PBEsol+DMFT gives tetragonal YMo₅ (P4/mmm, No. 123) a theoretical E_g of 0.00 eV.